{"compound": "TiSi contact on InGaP₂(001)", "method": "DFT-r2SCAN", "energy per unit interface area [J m-2]": 0.34}
{"compound": "a-Al₂Zr₂O₇/1L-WS₂ interface", "method": "dielectric-dependent PBE0", "remark": "a learned potential made the glass; this method failed its lab check", "calculated gate dielectric bandgap [eV]": 6.333}
{"compound": "hexagonal AlN(11-20) with a cubic ZrMo₂(110) overlayer", "method": "r2SCAN+rVV10", "shortest nearest-neighbor distance across the interface [Å]": 2.05, "dipole potential step across the interface [eV]": 0.09}
{"compound": "HfIr₃ contact on Si(111)", "method": "DFT-r2SCAN", "energy per unit interface area [J m-2]": -0.10}
{"compound": "InSe(0001) (P6₃/mmc) with a cubic YPt₃(100) overlayer", "method": "r2SCAN+rVV10", "remark": "this method failed a lab check: work of separation", "interfacial work of separation [J m-2]": 1.16}
{"compound": "tetragonal CuAlTe₂(110) with a cubic CdS(110) overlayer, lattice match 4", "method": "r2SCAN+rVV10", "interfacial work of separation [J m-2]": 0.37, "distance between the closest film and substrate atoms [Å]": 2.27, "potential energy step across the interfacial dipole layer [eV]": 0.10}
{"compound": "substitutional Y on the Ni site at the NiSi(101)/Si(111) interface", "system": "1.95×10¹⁴ atoms/cm²", "method": "DFT-HSE06", "remark": "another sort of site lies lower; a lone dopant may differ; an idealized interface; the same calculation in r2SCAN failed its lab check", "interface segregation energy with respect to a bulk-like site in NiSi [eV]": -2.87, "ΔSBH for electrons (doped − undoped) [eV]": -0.25}
{"compound": "Sr3Ni on amorphous SiO2", "method": "DFT-r2SCAN", "remark": "a learned potential made the glass", "effective work function [eV]": 2.850, "separated-electrode WF [eV]": 2.498}
{"compound": "hexagonal V₂AlC(0001) on a TiO₂(101) (I4₁/amd) substrate", "method": "r2SCAN+rVV10 with HSE06 band edges", "remark": "this method failed a lab check: a barrier's change between two metals on one substrate", "E_c − E_F at the interface [eV]": 0.14, "E_F − E_v at the interface [eV]": 3.45}
{"compound": "a-La₀.₇Si₀.₃O₁.₆₅/GaN interface", "method": "r2SCAN with hybrid band edges", "remark": "a learned potential made the glass", "VBO (barrier for holes) [eV]": 0.392}
{"compound": "monoclinic SrBiO₃(10-1) on monoclinic As₂Se₃(010)", "method": "r2SCAN+rVV10 with HSE06 band edges", "valence band offset E_v(SrBiO₃) − E_v(As₂Se₃) [eV]": -0.18, "conduction band offset E_c(SrBiO₃) − E_c(As₂Se₃) [eV]": -1.06}
{"compound": "cubic Ge(100) with a monoclinic Sr₂Ru₃O₁₀(10-1) overlayer", "method": "r2SCAN+rVV10", "shortest nearest-neighbor distance across the interface [Å]": 1.76, "dipole potential step across the interface [eV]": 0.60}